| Crystal | Space group | System | Functional | Remark | Result |
|---|---|---|---|---|---|
| BaSr3F8 | Pm-3m | - | GLLB-SC | - | direction-averaged hole mass m_h (harmonic mean) 2.775 m_e |
| half-Heusler TiPdGe | - | - | TASK | - | direction-averaged hole mass m_h (harmonic mean) 0.688 m_e |
| tetragonal AlB2N3 | I-4m2, #119 | +1.6% biaxial strain in the (001) plane | revPBE | - | direction-averaged hole mass m_h (harmonic mean) 0.812 m_e; total energy per atom referenced to zero strain 6.549 meV per atom; direction-averaged in-plane stress σ_ip (positive for tension) 8.823 GPa |
| NaLiCo2O4 | R-3m | 1 + 1 superlattice | PBEsol+U | - | direction-averaged hole mass m_h (harmonic mean) 3.258 m_e |
| tetragonal SnSiO4 | I-4, #82 | - | PBE | doubtful | direction-averaged hole mass m_h (harmonic mean) 5.235 m_e |
| trigonal CdBeSSe | P3m1, #156 | - | GLLB-SC | - | direction-averaged hole mass m_h (harmonic mean) 0.540 m_e |
| cubic BAs | F-43m | +1.6% biaxial strain in the (111) plane | GFN1-xTB (tight binding) | - | direction-averaged hole mass m_h (harmonic mean) 0.203 m_e; total energy per atom referenced to zero strain 7.980 meV per atom; direction-averaged in-plane stress σ_ip (positive for tension) 5.910 GPa |
| rhombohedral GeSiC2 | R3m, #160 | +2.4% biaxial strain in the (0001) plane, other dimensions held | PBEsol | - | direction-averaged hole mass m_h (harmonic mean) 0.367 m_e; total energy per atom referenced to zero strain 19.27 meV per atom; direction-averaged in-plane stress σ_ip (positive for tension) 10.71 GPa |